TaC in Fm-3m, He migration by the interstitial mechanism, under 1 bar of He, as if the solution stayed dilute and no compound formed by r2SCAN + harmonic transition-state theory (remark: not checked against measurements; the barrier differs much at the rougher settings that chose the path) => log10 of the permeability in atoms/(m s) (100 °C) -73.8, log10 of the permeability in atoms/(m s) (400 °C) -33.7, log10 of the permeability in atoms/(m s) (800 °C) -15.1
gas-phase reaction SnCl4 + PH3 → Sn(PH2)Cl3 + HCl by ωB97X-D3(BJ) => reaction entropy at 298 K and 1 bar 18.0 J/(mol K), zero-point contribution to the reaction enthalpy -2.2 kJ/mol
hexagonal AlN (aluminium nitride) in P63mc, interstitial C at the threading screw (c-type) dislocation, Burgers vector [0001], line along [0001], lowest core structure found, one defect per 10.0 Å of line by dielectric-dependent r2SCAN hybrid on r2SCAN geometries (remark: the same calculation in r2SCAN missed its lab check in Si; the core shifts or is rebuilt, so it depends on the defects' spacing) => binding energy to the dislocation (positive if they attract, charge 0) 5.97 eV
Si in Fd-3m, interstitial Hf at the 90° Shockley partial, Burgers vector 1/6⟨112⟩, line along ⟨110⟩, glide plane (111), core structure: glide set, with the single-period reconstruction, one defect per 15.4 Å of line by DFT-r2SCAN (remark: not checked against measurements) => transition level above the bulk valence band (+2/+1, at the core) 0.13 eV, transition level above the bulk valence band (+1/0, at the core) 0.36 eV, transition level above the bulk valence band (+1/0, in the bulk) 0.63 eV, transition level above the bulk valence band (0/-1, in the bulk) 0.72 eV
bare monoclinic ZrO2(-111), ordered monolayer of the carboxylic acid C13H10O2 (R-COOH → RCOO* + H*, R = biphenyl-4-yl, H* on a surface anion), 4.51 molecules per nm², 2 per cell by rev-vdW-DF2 (remark: this kind of calculation missed its lab check; such changes were mostly too negative) => change in work function on coating (the step in the vacuum level, with no band bending) -1.98 eV
am-HfO2 with a surface F concentration of 6.7 at./nm², C atom (bonded to 2 H and 2 C; one of 2 alike) of intact adsorbed Ru(EtCp)2, coverage 0.84 per nm² by PBEsol ΔSCF on r2SCAN+rVV10 geometries (remark: its lab check passed, but had no case like this; one small patch, and a learned potential made the glass; the surface is metastable, as it has a lower form) => core-level C 1s binding energy (from the vacuum level of the adsorbate-free surface, calibrated to one measured line) 290.19 eV
amorphous In2O3, In atom (bonded to 6 O; 3.90 Å from the defect) at interstitial H (charge +1; as a hydroxyl; nearest metals In at 2.4 Å, In at 2.7 Å, In at 2.8 Å, In at 2.9 Å and In at 3.7 Å) by DFT-r2SCAN (remark: such values missed their lab check, which had only other elements; a learned potential made the glass; the sign means little, as η is near 1) => quadrupole coupling C_Q of ¹¹⁵In -251 MHz, field-gradient asymmetry η 0.99
zinc-blende GaP in F-43m, N on P's site next to interstitial H, charge 0, spin 1/2, about C3v symmetry, nucleus: P with 4 Ga at 2.36 Å, 4.32 Å from the atom with the most spin, mean of 3 alike by r2SCAN on HSE06 geometries (remark: the isotropic part lacks core polarization) => isotropic ³¹P hyperfine coupling a -3.60 MHz, axial ³¹P hyperfine coupling b (A∥ = a + 2b) 0.43 MHz